- rutile TiO2 with 1 Mg for Ti and 1 O vacancy in 8 formula units, lowest arrangement found, (110) film at -2% biaxial strain, space group Cm, the ideal rutile cell's axes a ≤ b: PBEsol on r²SCAN+rVV10 geometries (remark: not checked against measurements; for one orientation of the dopants) mean Born effective charge of O along a -2.67 e, mean Born effective charge of O along b -2.67 e, mean Born effective charge of O along c -3.10 e
- a (001) superlattice of rutile TiO2 and SiO2, 3 and 1 cation planes in turn, stress-free, space group Amm2, the ideal rutile cell's axes a ≤ b: PBEsol on r²SCAN+rVV10 geometries (remark: not checked against measurements) mean Born effective charge of O along a -2.67 e, mean Born effective charge of O along b -2.67 e, mean Born effective charge of O along c -3.24 e
- rutile TiO2 supercell (8 formula units) with 1 Sn substituting for Ti, coherent (110) epilayer on SnO2 substrate, SG Cm, ideal rutile crystal axes (a ≤ b): PBEsol on r²SCAN+rVV10 geometries (remark: not checked against measurements) mean Born effective charge of O along a -2.74 e, mean Born effective charge of O along b -2.74 e, mean Born effective charge of O along c -3.05 e
- rutile-type TiO2 with 2 substitutional Al on the Ti sublattice and 1 vacancy on the O sublattice per 12-formula-unit cell, most favorable arrangement found, cell and ions relaxed, space group Pm, axes referred to ideal rutile, a ≤ b: PBEsol on r²SCAN+rVV10 geometries (remark: not checked against measurements) mean Born effective charge of O along a -2.73 e, mean Born effective charge of O along b -2.73 e, mean Born effective charge of O along c -3.35 e
- rutile-type TiO2 with 2 substitutional La on the Ti sublattice and 1 vacancy on the O sublattice per 8-formula-unit cell, lowest-energy arrangement considered, (101) film with in-plane lattice parameters fixed to those of MoO2, SG P1, axes as in ideal rutile: PBEsol on r²SCAN+rVV10 geometries (remark: not checked against measurements; the rutile cell is probably only metastable; the rutile cell is partly reconstructed; for one orientation of the dopants) mean Born effective charge of O along a -2.47 e, mean Born effective charge of O along b -2.48 e, mean Born effective charge of O along c -2.78 e
- rutile-type TiO2 with 2 substitutional Al on the Ti sublattice and 1 vacancy on the O sublattice per 8-formula-unit cell, (110) epilayer, -2% biaxial strain, most stable atomic arrangement identified, sp. gr. Cm, ideal rutile crystal axes chosen so that a ≤ b: PBEsol on r²SCAN+rVV10 geometries (remark: not checked against measurements) mean Born effective charge of O along a -2.48 e, mean Born effective charge of O along b -2.48 e, mean Born effective charge of O along c -2.97 e
- Zr-alloyed anatase TiO2 with 1 Zr on the Ti sublattice per 8 formula units, space group P-42m, zero stress, ideal anatase axes with a ≤ b: PBEsol on r²SCAN+rVV10 geometries (remark: not checked against measurements) mean Born effective charge of O along a -3.21 e, mean Born effective charge of O along b -3.21 e, mean Born effective charge of O along c -2.80 e
- AgTaO3 perovskite, fully relaxed, R-3c, pseudocubic setting, a ≤ b ≤ c: PBEsol on r²SCAN+rVV10 geometries (remark: not checked against measurements) mean Born effective charge of O along a -3.42 e, mean Born effective charge of O along b -3.42 e, mean Born effective charge of O along c -3.42 e
- MgO in the rock-salt structure with Be occupying 5 of the 16 Mg sites in the cell, space group P1, single quasi-random configuration, relaxed stress-free cell, referred to pseudocubic axes a ≤ b ≤ c: PBEsol on r²SCAN+rVV10 geometries (remark: not checked against measurements) mean Born effective charge of O along a -1.93 e, mean Born effective charge of O along b -1.93 e, mean Born effective charge of O along c -1.93 e
- perovskite CaTiO3 with 2 La for Ca and 2 Al for Ti in 8 formula units, one quasi-random cell, stress-free, space group P1, pseudocubic axes a ≤ b ≤ c: PBEsol on r²SCAN+rVV10 geometries (remark: not checked against measurements) mean Born effective charge of O along a -2.86 e, mean Born effective charge of O along b -2.86 e, mean Born effective charge of O along c -2.90 e
- anatase-type TiO2–SiO2 superlattice with (001) stacking, 3 and 1 cation planes in turn, stress-free, space group C2, the ideal anatase cell's axes a ≤ b: PBEsol on r²SCAN+rVV10 geometries (remark: not checked against measurements) mean Born effective charge of O along a -2.66 e, mean Born effective charge of O along b -2.66 e, mean Born effective charge of O along c -2.34 e
- PbTiO3 perovskite, coherent (001) layer, biaxial misfit strain um = +2%, Amm2 phase, pseudo-cubic axes ordered a ≤ b: PBEsol on r²SCAN+rVV10 geometries (remark: not checked against measurements) mean Born effective charge of O along a -3.06 e, mean Born effective charge of O along b -3.06 e, mean Born effective charge of O along c -3.34 e
- 8-formula-unit anatase TiO2 cell containing 1 Mg_Ti and 2 F_O, energetically most favorable arrangement found, no external stress, Cm space group, axes of the anatase parent cell with a ≤ b: PBEsol on r²SCAN+rVV10 geometries (remark: not checked against measurements) mean Born effective charge of O along a -3.09 e, mean Born effective charge of O along b -2.74 e, mean Born effective charge of O along c -2.64 e, mean Born effective charge of F along a -1.41 e, mean Born effective charge of F along b -1.92 e, mean Born effective charge of F along c -1.34 e
- Er-doped anatase TiO2 with 2 Er substituting for Ti and 1 oxygen vacancy per 12 formula units, energetically preferred among sampled configurations, mechanically free, P1 structure, axes a ≤ b of the anatase parent cell: PBEsol on r²SCAN+rVV10 geometries (remark: not checked against measurements) mean Born effective charge of O along a -3.00 e, mean Born effective charge of O along b -2.65 e, mean Born effective charge of O along c -2.67 e
- BaZrO3 perovskite, (110)-oriented film under 0% biaxial strain, space group C2/c, pseudocubic setting with a ≤ b: PBEsol on r²SCAN+rVV10 geometries (remark: not checked against measurements; its symmetry isn't settled) mean Born effective charge of O along a -2.95 e, mean Born effective charge of O along b -2.96 e, mean Born effective charge of O along c -2.95 e
- (N, H) co-doped rutile TiO2 (1 O-site N and 1 interstitial H in 16 f.u.), lowest-energy configuration in the search, zero-stress geometry, symmetry Cm, a ≤ b along the parent rutile axes: PBEsol on r²SCAN+rVV10 geometries (remark: not checked against measurements; the rutile cell can't hold a distortion that may lower it) mean Born effective charge of O along a -3.06 e, mean Born effective charge of O along b -3.13 e, mean Born effective charge of O along c -3.77 e, mean Born effective charge of H along a 0.54 e, mean Born effective charge of H along b 0.36 e, mean Born effective charge of H along c 0.35 e
- Te-alloyed anatase TiO2 with 3 Te on the Ti sublattice per 8 formula units, one SQS realization, zero-stress geometry, s.g. P1, axes in the parent anatase setting with a ≤ b: PBEsol on r²SCAN+rVV10 geometries (remark: not checked against measurements; the anatase cell is partly reconstructed) mean Born effective charge of O along a -2.58 e, mean Born effective charge of O along b -2.55 e, mean Born effective charge of O along c -2.79 e
- perovskite SrTiO3 with 1 La for Sr and 1 Al for Ti in 4 formula units, lowest arrangement found, (110) film at +2% biaxial strain, space group P1, pseudocubic axes a ≤ b: PBEsol on r²SCAN+rVV10 geometries (remark: not checked against measurements; for one orientation of the dopants) mean Born effective charge of O along a -2.90 e, mean Born effective charge of O along b -2.94 e, mean Born effective charge of O along c -2.94 e
- rutile TiO2 supercell (8 formula units) with 1 Hf substituting for Ti, (110) film biaxially strained by -2%, space group C2/m, indexed on the ideal rutile cell with a ≤ b: PBEsol on r²SCAN+rVV10 geometries (remark: not checked against measurements; for one orientation of the dopants) mean Born effective charge of O along a -3.02 e, mean Born effective charge of O along b -3.02 e, mean Born effective charge of O along c -3.66 e
- rutile-type TiO2 with 1 substitutional Sr on the Ti sublattice and 1 vacancy on the O sublattice per 16-formula-unit cell, lowest-energy configuration in the search, zero-stress geometry, symmetry Cm, a ≤ b along the parent rutile axes: PBEsol on r²SCAN+rVV10 geometries (remark: not checked against measurements; the rutile cell is partly reconstructed; the rutile cell can't hold a distortion that may lower it) mean Born effective charge of O along a -2.81 e, mean Born effective charge of O along b -2.81 e, mean Born effective charge of O along c -3.44 e
- B1-MgO/B1-BeO (111) superlattice, 5/1 cation-layer stacking, stress-free, C2/m symmetry, apc ≤ bpc ≤ cpc: PBEsol on r²SCAN+rVV10 geometries (remark: not checked against measurements) mean Born effective charge of O along a -1.95 e, mean Born effective charge of O along b -1.95 e, mean Born effective charge of O along c -1.91 e
- rutile TiO2 supercell (16 formula units) with 1 Hf substituting for Ti, stress-free, space group Fmmm, the ideal rutile cell's axes a ≤ b: PBEsol on r²SCAN+rVV10 geometries (remark: not checked against measurements) mean Born effective charge of O along a -3.11 e, mean Born effective charge of O along b -3.11 e, mean Born effective charge of O along c -3.77 e
- rutile-type TiO2 with 2 substitutional Ga on the Ti sublattice and 1 vacancy on the O sublattice per 8-formula-unit cell, lowest-energy configuration found, (110) film epitaxially strained to MoO2, space group P1, axes of the ideal rutile cell with a ≤ b: PBEsol on r²SCAN+rVV10 geometries (remark: not checked against measurements; for one orientation of the dopants) mean Born effective charge of O along a -2.45 e, mean Born effective charge of O along b -2.46 e, mean Born effective charge of O along c -3.04 e
- perovskite SrTiO3 with 1 Ga_Ti and 1 Nb_Ti substitutions in 4 formula units, zero-stress geometry in P4, lowest-energy atomic arrangement found, axes chosen so that apc ≤ bpc ≤ cpc: PBEsol on r²SCAN+rVV10 geometries (remark: not checked against measurements) mean Born effective charge of O along a -2.96 e, mean Born effective charge of O along b -2.96 e, mean Born effective charge of O along c -2.93 e